With LDA on r2SCAN+rVV10 geometries, we obtain for a slab model of the antipolar orthorhombic Pbca HfO2 (201) surface (free-standing, 8 cation layers) (indexed in a 10.0 × 5.2 × 5.0 Å basis, double-sided H2O adsorption, 6 per side per 74 Å² cell) (remark: the same calculation in r2SCAN+rVV10 missed its lab check) a surface energy σ (mean of both faces, relative to the crystal and free H2O at 0 K) of -0.44 J m⁻² and an adsorption energy per H2O relative to the bare film (negative if favorable) of -1.768 eV. Calculations on an isolated slab with 7 metal-atom layers built from bulk P42/nmc Hf0.5Zr0.5O2 in the (100) orientation (bare slab with cations ordered in alternating Hf and Zr planes, Miller indices for a 3.6 × 3.6 × 5.2 Å cell) with r2SCAN on r2SCAN+rVV10 geometries (remark: not checked against measurements; it may have no barrier to the lower form; only metastable) yield a surface energy σ (mean of both faces) of 1.67 J m⁻².